Compound; Space group; Case; Functional; Remark; Result
TiZr6Bi; P3; -; HSE; -; density of states within about 0.4 eV of the Fermi level 1.073 states/eV per atom
CaCoIn; Pnma; P = 1.5 GPa; GGA-PBEsol; -; density of states within about 0.4 eV of the Fermi level 0.966 states/eV per atom
Co3Zn2B2; Cmmm; no spin; optB88-vdW; doubtful: the average over energy may be far from the value at the Fermi level itself, and can even change the other way; density of states within about 0.4 eV of the Fermi level 0.787 states/eV per atom
Y3As4; I-43d; -; MS0; -; density of states within about 0.4 eV of the Fermi level 0.597 states/eV per atom
WTaSi4C6; P3m1; -; rSCAN; -; density of states within about 0.4 eV of the Fermi level 0.276 states/eV per atom
Hf2MnAu9; P4/mmm; in the Nb2MnAu9 lattice; optPBE-vdW; -; "density of states within about 0.4 eV of the Fermi level 0.852 states/eV per atom; spin polarisation near the Fermi level -17.51 %; largest spin moment on one atom 4.088 μB"
ScIn2SiO2; C2/c; P = 1 GPa; GGA-PBEsol; -; density of states within about 0.4 eV of the Fermi level 0.289 states/eV per atom
SrMg2Ir4Si4; I-42m; at 5 GPa; rev-vdW-DF2; -; density of states within about 0.4 eV of the Fermi level 0.372 states/eV per atom
Fe3Pt2PdNi6; Pmm2; -; r²SCAN; -; "density of states within about 0.4 eV of the Fermi level 0.660 states/eV per atom; spin polarisation near the Fermi level -57.41 %; largest spin moment on one atom 3.333 μB"
LuIn2; P6/mmm; -; r²SCAN+SOC; -; density of states within about 0.4 eV of the Fermi level 0.360 states/eV per atom
H6NiO3F3; R3m; -; r²SCAN; -; "density of states within about 0.4 eV of the Fermi level 0.196 states/eV per atom; spin polarisation near the Fermi level 99.91 %; largest spin moment on one atom 0.968 μB"
Mn7Ga2O6; C2/m; -; GGA-PBEsol; -; "density of states within about 0.4 eV of the Fermi level 0.475 states/eV per atom; spin polarisation near the Fermi level -24.32 %; largest spin moment on one atom 3.147 μB"
BaSr3Au4Pb4; C2/m; -; GGA-PBEsol; -; density of states within about 0.4 eV of the Fermi level 0.474 states/eV per atom
PtFe6Ni7; P4/mmm; P = 6 GPa; BEEF-vdW; doubtful: the average over energy may be far from the value at the Fermi level itself, and can even change the other way; density of states within about 0.4 eV of the Fermi level 0.852 states/eV per atom
HfTiTe4; P-1; -; rVV10; -; "density of states within about 0.4 eV of the Fermi level 0.483 states/eV per atom; shear modulus (Hill average) 18.70 GPa; Young's modulus (Hill average) 46.79 GPa; highest zone-centre vibration of the computed cell 230.0 cm⁻¹; energy relative to the P2/m order -0.613 meV/atom; Poisson's ratio (Hill average) 0.251"
Fe5Ni6Al; Immm; -; GGA-PBEsol; -; "density of states within about 0.4 eV of the Fermi level 0.795 states/eV per atom; spin polarisation near the Fermi level -33.09 %; largest spin moment on one atom 2.661 μB"
Ba2RuFeO6; P4/mmm; ordered P4/mmm structure with 67% unlike-atom pairs; r²SCAN; -; "density of states within about 0.4 eV of the Fermi level 0.173 states/eV per atom; spin polarisation near the Fermi level 4.67 %; largest spin moment on one atom 3.929 μB; energy relative to the Fm-3m order 24.84 meV/atom"
ZrMn6GaPb5; P-6m2; -; r²SCAN; not the ground state; "density of states within about 0.4 eV of the Fermi level 0.591 states/eV per atom; spin polarisation near the Fermi level -22.71 %; shear modulus (Hill average) 35.76 GPa; Young's modulus (Hill average) 89.29 GPa; elastic constant C11 112.3 GPa; elastic constant C12 34.58 GPa"
HfTiVTa2C5; Pm; under biaxial strain of +0.8% in the (001) plane; GGA-PBEsol; -; "density of states within about 0.4 eV of the Fermi level 0.328 states/eV per atom; energy relative to the unstrained cell 2.452 meV/atom; mean in-plane stress, positive in tension 4.554 GPa"
BeZrIrAl; P-43m; -; r²SCAN; -; "density of states within about 0.4 eV of the Fermi level 0.439 states/eV per atom; energy relative to the F-43m order 134.9 meV/atom"
Ru5NiSi6; C2/m; -; SCAN+rVV10; -; density of states within about 0.4 eV of the Fermi level 0.408 states/eV per atom
Ni2SbAsO8; Imm2; -; GGA-PBEsol; -; "density of states within about 0.4 eV of the Fermi level 0.267 states/eV per atom; spin polarisation near the Fermi level 2.57 %; largest spin moment on one atom 0.815 μB"
bilayer strontium ruthenate (Sr3Ru2O7); I4/mmm; +5.4% shear deformation between [110] and [001]; GGA-PBEsol; -; "density of states within about 0.4 eV of the Fermi level 0.472 states/eV per atom; spin polarisation near the Fermi level -14.26 %; largest spin moment on one atom 0.994 μB; energy relative to the unstrained cell 7.417 meV/atom; shear stress 3.435 GPa"
FeCuSi; Cmcm; -; GGA-PBEsol; -; "density of states within about 0.4 eV of the Fermi level 0.558 states/eV per atom; largest spin moment on one atom 1.536 μB"